DFT results

the monoclinic TaAs$_{2}$ (100)/rhombohedral LaAlO$_{3}$ (11$\bar{2}$0) interface was studied in r²SCAN+rVV10 (remark: this method failed a lab check: work of separation), where its work of separation equals 1.05 J/m². Within r²SCAN+rVV10 with HSE06 band edges, the RbErO2(0001)/LiCoO2(10-14) interface (remark: 4f levels left out) is found to have a valence offset (film less substrate) of 2.29 eV and a conduction offset (film less substrate) of 3.13 eV. Within r²SCAN+rVV10, the monoclinic ZrTe$_{3}$ (001)/post-perovskite CaPtO$_{3}$ (010) interface (remark: this method failed a lab check: work of separation) is found to have a work of separation of 0.882 J/m². Pm-3m Ca3SnO(110) on Fm-3m SrF2(110) was studied in r²SCAN+rVV10 with HSE06 band edges, where its valence offset (film less substrate) equals 7.87 eV and its conduction offset (film less substrate) equals -0.960 eV. the hexagonal Re (0001)/GaSe (0001) [P6$_{3}$/mmc] interface, fit 2 was studied in r²SCAN+rVV10 (remark: this method failed a lab check: work of separation), where its work of separation equals 1.00 J/m². Within r²SCAN+rVV10 with HSE06 band edges, tetragonal BaMoO$_{4}$ (001) on hexagonal MoSe$_{2}$ (0001) is found to have a valence offset (film less substrate) of -2.66 eV and a conduction offset (film less substrate) of 1.47 eV. Within r²SCAN+rVV10, Cmcm NbB(001) on I41/amd HfSiO4(101) is found to have a shortest distance across of 2.24 Å and an interface dipole of 0.363 eV. a film of Mo (110) on HfO$_{2}$ (001) (tetragonal zirconia structure) was studied in r²SCAN+rVV10 (remark: this method failed a lab check: a work of adhesion's change between two substrates), where its work of separation equals 2.12 J/m², its work of adhesion (at most twice the metal's surface energy) equals 2.12 J/m² and its contact angle equals 112 degrees. the antiperovskite Sr$_{3}$BiN (110)/cubic Si (110) interface, fit 4 was studied in r²SCAN+rVV10, where its work of separation equals 1.31 J/m², its shortest distance across equals 1.73 Å and its interface dipole equals -3.06 eV. Within r²SCAN+rVV10, the hexagonal Ti$_{2}$AlC (0001)/orthorhombic Ca$_{2}$Ga$_{2}$O$_{5}$ (010) interface, fit 2 (remark: this method failed a lab check: work of separation) is found to have a work of separation of 3.90 J/m². Within r2SCAN, tetragonal niobium antimonide (Nb$_{5}$Sb$_{4}$) (I4/m, no. 87) is found to have a shear modulus of 51 GPa and a Young's modulus of 132 GPa. Within r²SCAN+rVV10, I-4 Cu2ZnGeTe4(001) on Fd-3m Si(100) is found to have a shortest distance across of 2.27 Å. monoclinic strontium tungsten oxide (Sr$_{3}$WO$_{6}$) (P2$_{1}$/c, no. 14) was studied in r2SCAN, where its shear modulus equals 54 GPa and its Young's modulus equals 140 GPa. Within r2SCAN, Ru$_{3}$Ir deposited on HfO$_{2}$ (remark: a learned potential made the glass) is found to have a work function of the parted electrode of 4.55 eV and a unrelaxed work of separation of 2.12 J/m². the L12 NbIr$_{3}$ (110)/cubic MgSe$_{2}$ (110) interface, fit 2 was studied in r²SCAN+rVV10, where its shortest distance across equals 2.45 Å and its interface dipole equals 0.0110 eV. Within r²SCAN+rVV10, Cmcm TaB(111) on Pnma NaMgF3(001) (remark: this method failed a lab check: work of separation) is found to have a work of separation of 0.973 J/m².